DFT results

| Compound | Theory | Remark | Result |
|---|---|---|---|
| H-transfer step from adsorbed NH2NH to the Ru(0001) surface, NH2NH* → NHNH* + H* | harmonic transition-state theory on rev-vdW-DF2 | this method missed its lab check on barriers | log10 of the forward rate constant in s⁻¹ (200 °C) 3.0; log10 of the forward rate constant in s⁻¹ (300 °C) 4.9; log10 of the forward rate constant in s⁻¹ (400 °C) 6.2; log10 of the backward rate constant in s⁻¹ (300 °C, per site at unit coverages) 3.0 |
| the reaction Mo(CO)6* + O* → Mo(CO)5* + CO2* on Mo(321) | harmonic transition-state theory on RPBE//rev-vdW-DF2 | a lower path, on which other bonds change too, may exist | log10 of the forward rate constant in s⁻¹ (200 °C, per site at unit coverages) -11.9; log10 of the forward rate constant in s⁻¹ (300 °C, per site at unit coverages) -7.6; log10 of the forward rate constant in s⁻¹ (400 °C, per site at unit coverages) -4.6; log10 of the backward rate constant in s⁻¹ (300 °C, per site at unit coverages) -4.0 |